{"compound": "cubic scandium trialuminide (Al3Sc)", "space_group": "Pm-3m, cubic", "system": "Sc vacancy at the antiphase boundary on (111), one half-crystal displaced by 1/2[1-10] relative to the other", "method": "PBEsol on rescaled r²SCAN geometries (VASP)", "remark": "not checked against measurements", "E_seg at the site nearest the fault plane, negative for binding [eV]": 0.028}
{"compound": "single Sb-for-Ta substitution 0.8 Å under the terminating Si plane of TaSi2(10-12)", "system": "Sb displaced from the lattice site after relaxation", "method": "rev-vdW-DF2", "remark": "this method missed its lab check on pure metals; metastable, as the impurity lies lower away from the site; reference state: metastable, as a structure with a displaced host atom lies lower", "segregation energy relative to the equivalent site 4.2 Å below the surface (negative if this site is favored) [eV]": -3.35}
{"compound": "hexagonal indium mononitride (InN)", "space_group": "P63mc, hexagonal", "system": "Ca substituting for In at the I2 intrinsic stacking fault on (0001), q = -1", "method": "PBEsol on r²SCAN geometries", "remark": "not checked against measurements", "dopant segregation energy at the site closest to the fault plane, taken from the side of the polar fault with the lower dopant energy, negative values meaning segregation is favored [eV]": 0.130, "minimum segregation energy over sites near the planar fault, for the side of the polar fault on which the defect has the lower energy, negative if bound to the fault [eV]": 0.058}
{"compound": "Ag_Si defect in the topmost plane of the Si-terminated (011) surface of IrSi", "system": "shortest axis b, longest axis c", "method": "RPBE on rescaled rev-vdW-DF2 geometries", "remark": "the same calculation in rev-vdW-DF2 missed its lab check on pure metals; reference state: a whole plane shifted sideways, so it may depend on the slab's size", "segregation energy relative to the equivalent site 4.5 Å below the surface (negative if this site is favored) [eV]": -1.82}